Q: What does DFT-r2SCAN give for Mg1 Si1 Te4 Tl2 [I-42m] (+3% strain applied along the [100] axis)?
A: The volume is 32.9 Å³ per atom.